Computed values

## bixbyite In2O3 [#206], Cr on the In site, charge 0, spin 3/2, on the In site with 6 O at a mean 2.18 Å, about S6 symmetry, nucleus: In with 6 O at 2.13 to 2.24 Å, 3.81 Å from the atom with the most spin, mean of 6 alike
PBEsol on HSE06 geometries results
remark: the sign means little, as η is near 1
¹¹⁵In nuclear quadrupole coupling constant: 111 MHz

## O_i in a-Ga2O3, Fermi level at the CBM, chemical potential set by ½O2, site forming a peroxide-type O–O dimer in the 0 charge state, with Ga neighbors at 1.97 and 2.01 Å from one atom and 1.88 and 2.12 Å from the other
HISS results
remark: a learned potential made the glass; not checked against measurements, and a related check on crystals missed; one site in one model
charged-state formation energy (q = 0): 1.14 eV
charged-state formation energy (q = -2): -3.53 eV

## Si, substitutional Tl, defect charge of -1
PBEsol (partly with r2SCAN force constants) + T-matrix results
remark: not checked against measurements
resonant frequency of phonon–defect scattering: 1.6 THz

## amorphous indium gallium zinc oxide with an atomic ratio of In:Ga:Zn = 1:1:4, Zn atom (bonded to 4 O at 1.94 to 2.07 Å), undefected host, quenched structure no. 3
LAK on r2SCAN geometries results
remark: such values missed their lab check; a learned potential made the glass
⁶⁷Zn quadrupolar coupling constant C_Q: -18.9 MHz

## gaseous GeCl3(NH2), name: aminotrichlorogermane
ωB97X-D3(BJ) results
maximum bond angle θ(Cl-Ge-N): 115 °

## OH/H-terminated Ge(100)-(2×1) (one of each per dimer, all OH on the same side of the dimer row), band of the antisymmetric C-H stretch of CH3 bonded to N (the lower in wavenumber of 2 such; 9 modes per cell) at the reacting site after the step O-H* + Hf(NMe2)4 → O-Hf(NMe2)3* + HNMe2, A_cell = 1.3 nm²
rev-vdW-DF2 results
remark: not checked against measurements; the product may have lower forms
IR band intensity per simulation cell (electric field along the surface normal): 76 km/mol

## Mg–Cr pair (neutral atoms, isolated), lowest-energy electronic solution found, head-on encounter, energy as ECM
scalar-relativistic r2SCAN results
remark: not checked against measurements
apsis of the collision at 1 eV: 2.088 Å
apsis of the collision at 3 eV: 1.840 Å
apsis of the collision at 10 eV: 1.487 Å
apsis of the collision at 30 eV: 1.182 Å
apsis of the collision at 100 eV: 0.897 Å
apsis of the collision at 300 eV: 0.634 Å

## amorphous ternary oxide containing indium and zinc in a mole ratio of 1 to 1, O atom (neighbours Zn at 1.93 Å (which has 4 O), Zn at 1.96 Å (2 O), Zn at 1.97 Å (5 O), In at 2.12 Å (5 O); 3.06 Å from the defect) at an O vacancy (charge 0; the missing O was bonded to 1 In and 3 Zn; nearest metals Zn at 1.4 Å, Zn at 1.8 Å, Zn at 1.9 Å, In at 2.3 Å and Zn at 3.0 Å)
LAK on r2SCAN geometries results
remark: such values missed their lab check; a learned potential made the glass; the sign means little, as η is near 1
¹⁷O quadrupolar coupling constant C_Q: 1.16 MHz
EFG asymmetry parameter η: 0.94

## CF3⁺ + Al + 2e⁻ fragmentation channel of gas-phase Al(CF3) under electron ionization
CCSD(T)//ωB97X-D3(BJ) results
remark: not checked against measurements
0 K thermochemical threshold energy: 12.13 eV

## the reaction RuH* → Ru* + H* on Al-terminated RuAl(100)
RPBE//rev-vdW-DF2 results
remark: this method puts whole depositions too far uphill
ΔE_rxn (species adsorbed separately): 0.16 eV

## (B, F)-codoped TiO2 in the α-PbO2 structure (1 B_Ti + 1 F_O in 8 f.u.), most stable configuration found, fully relaxed cell, P1 symmetry
HSE06 on r2SCAN+rVV10 geometries results
remark: not checked against measurements; the α-PbO2-type cell's phonons weren't tested
calculated band gap: 4.18 eV

## amorphous In-Ga-Zn oxide (In:Ga:Zn = 1:3:6), Zn atom (bonded to 4 O at 1.91 to 2.02 Å) (the higher in coupling of 2 such), defect-free, quenched sample 1
HSE06 on r2SCAN geometries results
remark: such values missed their lab check; a learned potential made the glass; the sign means little, as η is near 1
⁶⁷Zn quadrupolar coupling constant C_Q: 17.1 MHz

## the fourth transition state in the aqueous cleavage of the Si-N bond of Si(NH2)2(OH)-NHSiH3 (a cluster model of silicon nitride) by H2F3⁻, 3 further explicit waters, etchant at 1 mol/L, associative path; at this point: H transfer
B3LYP-D4/C-PCM results
Si–N(leaving group) distance: 1.904 Å
imaginary-mode frequency νi (magnitude): 740 cm-1

## one Ni atom on free-standing monolayer 1H-MoSe2 with one Se vacancy in the upper face
rev-vdW-DF2 on r2SCAN+rVV10 geometries results
remark: the same calculation in r2SCAN+rVV10 missed its lab check
binding strength at the deepest site, measured from the isolated atom (positive if bound): 4.47 eV
energy of the transition state for crossing the sheet, with the free atom as zero: -1.83 eV
energy relative to an adatom on the pristine sheet at its deepest site: -1.46 eV
transition-state energy for passing through the sheet, relative to an adatom on the pristine sheet: 1.17 eV

## α-cristobalite SiO2(101) surface with 4.9 single silanol groups per nm², C atom (in a molecule with no bond to the surface; bonded to 3 H and S) of intact adsorbed MeSO3H, adsorbate coverage of 0.61 per nm²
r2SCAN on r2SCAN+rVV10 geometries results
ground-state partial charge on C from Bader analysis: -0.21 e
net Bader charge of the core-ionized carbon atom, core-hole charge included: -1.20 e
gain in QTAIM electron population of the adsorbate due to the core hole (exaggerates the charge transfer): 0.06

## reaction SiN(CH3)2* + H* → HN(CH3)2* + Si* on Si-terminated CoSi2(111)
r2SCAN+rVV10//rev-vdW-DF2 results
remark: not checked against measurements
ΔE_rxn (species adsorbed separately): 0.31 eV